Simulation summary

formula	system	method	remark	absolute IR intensity A per cell (E-field perpendicular to the surface) [km/mol]
Ir(111) surface with a (2×2) overlayer of O in fcc hollows at 0.25 ML coverage	band of the bend of OH bonded to two Ir (mixed with the skeletal bend at CH bonded to two C and Ru; the lower in wavenumber of 2 such; one mode per cell) at the reacting site after the step Ru(EtCp)2 → C14H17Ru* + H* (Ru(EtCp)2 dissociates at a C-H bond of an ethyl's CH3), slab model with a cell area of 1.0 nm²	rev-vdW-DF2	not checked against measurements; the product may have lower forms	0.2